Formula	Symmetry	Case	Method	Remark	Result
A15 Mo3Al	No. 223	(110) top surface, current along [001], single crystal with fully diffuse surfaces	r2SCAN + a Boltzmann size-effect model	not checked against measurements; its bulk resistivity comes from a calculation that missed its lab check	thin-film resistivity at 295 K and 5 nm thickness 37.2 μΩ·cm; thin-film resistivity at 295 K and 10 nm thickness 29.4 μΩ·cm; thin-film resistivity at 295 K and 20 nm thickness 25.2 μΩ·cm
amorphous GaZnO_x (Ga/Zn = 1/5)	-	O atom (bonded to 2 Ga and 1 Zn; 3.38 Å from the defect) at an O vacancy holding one H (charge +1; as H on metal; the missing O was bonded to 1 Ga and 3 Zn; nearest metals Zn at 1.5 Å, Zn at 2.1 Å, Zn at 2.1 Å, Ga at 2.4 Å and Zn at 3.4 Å)	DFT-r2SCAN	not checked against measurements; a learned potential made the glass; without the cell's charged background, about 0.2 eV higher per unit of positive charge; with the core hole its sign may differ	initial-state oxygen 1s core-electron binding energy minus its mean value in the film without defects 0.14 eV; O 1s binding energy shift in the initial-state approximation, relative to the same atom without the defect 0.13 eV
amorphous InGaZnO_x (In/Ga/Zn molar ratio 5/1/6)	-	O atom (neighbours Ga at 1.86 Å (which has 4 O), Zn at 1.99 Å (4 O), Zn at 2.00 Å (5 O), In at 2.42 Å (6 O); 2.08 Å from the defect) at an O vacancy (charge +2; the missing O was bonded to 2 In and 2 Zn; nearest metals Zn at 2.3 Å, In at 2.4 Å, Zn at 2.5 Å, In at 2.6 Å and Zn at 3.0 Å)	DFT-r2SCAN	not checked against measurements; a learned potential made the glass; without the cell's charged background, about 0.2 eV higher per unit of positive charge; with the core hole its sign may differ	initial-state oxygen 1s core-electron binding energy minus its mean value in the film without defects 0.41 eV; O 1s binding energy shift in the initial-state approximation, relative to the same atom without the defect 0.91 eV
the gas-phase reaction Co(EtCp)2 → Co(EtCp)(CH3) + cyclo[C(CH2)CHCHCHCH]	-	-	PBE0-D3(BJ)	not checked against measurements; a ground state's spin is unsure	reaction enthalpy ΔrH at T = 298 K 259.5 kJ/mol; ΔrS(298 K, 1 bar) 225 J/(mol K)
amorphous Ga2O3	-	Ga atom (bonded to 4 O; 3.01 Å from the defect) at an O vacancy holding one H (charge +1; as H on metal; the missing O was bonded to 3 Ga; nearest metals Ga at 1.7 Å, Ga at 1.8 Å, Ga at 2.4 Å, Ga at 3.0 Å and Ga at 3.1 Å)	DFT-r2SCAN	such values missed their lab check; a learned potential made the glass; includes a lasting rearrangement of the glass	NQCC C_Q for Ga-71 -8.3 MHz; asymmetry parameter η of the electric field gradient tensor 0.76
the reaction TiF4* + AlI2* → AlFI2* + TiF3* on Al-terminated γ-TiAl(110)	-	-	harmonic transition-state theory on RPBE//rev-vdW-DF2	-	common logarithm of the rate constant of the forward reaction in s⁻¹ per site, at 200 °C and unit coverages 6.1; common logarithm of the rate constant of the forward reaction in s⁻¹ per site, at 300 °C and unit coverages 7.3; common logarithm of the rate constant of the forward reaction in s⁻¹ per site, at 400 °C and unit coverages 8.2
the reaction Al(C2H5)* → Al* + C2H5* on Al-terminated Al3Ti(110)	-	-	harmonic transition-state theory on RPBE//rev-vdW-DF2	-	lg(k_fwd/s⁻¹) at 200 °C -0.4; lg(k_fwd/s⁻¹) at 300 °C 1.8; lg(k_fwd/s⁻¹) at 400 °C 3.4; log10 of the reverse rate constant in s⁻¹ at 300 °C, per site at unit coverages 6.5
strontium-doped TiO2 anatase with interstitial hydrogen (1 Sr in place of Ti and 2 H_int in 8 formula units)	-	lowest arrangement found, stress-free, space group P2, the ideal anatase cell's axes a ≤ b, single domain at 0 K and fixed strain	DFT (LDA)	the same calculation in r2SCAN+rVV10 missed its lab check	isotropic average of the static dielectric tensor 30.1; static εr (E ∥ a) 33.9; static dielectric tensor component εbb 33.9; zero-frequency relative permittivity for E ∥ c 22.4